Simulation summary

## pristine (110) surface of rutile SnO₂, ordered monolayer of the carboxylic acid C13H23F3O2 (R-COOH → RCOO* + H*, R = 12,12,12-trifluorododecyl, H* on a surface anion)
BEEF-vdW on rev-vdW-DF2 geometries results
remark: not checked against measurements; sensitive to the slab's thickness; a small difference, which magnifies errors; at one density or more, not every molecule is bonded to the surface; at one density or more, protons moved, so the layer isn't quite the equation's product
grafting energy per additional molecule between grafting densities of 3.11 and 4.66 nm⁻² (negative = favourable): -1.0 eV

## bare anatase TiO₂(101) slab, ordered monolayer of the thiol C7H8S (R-SH → RS* + H*, R = benzyl, H* on a surface anion)
rev-vdW-DF2 results
remark: not checked against measurements; a small difference, which magnifies errors; at one density or more, protons moved, so the layer isn't quite the equation's product
grafting energy per additional molecule between grafting densities of 2.58 and 3.45 nm⁻² (negative = favourable): -1.1 eV
grafting energy per additional molecule between grafting densities of 3.45 and 5.17 nm⁻² (negative = favourable): -0.5 eV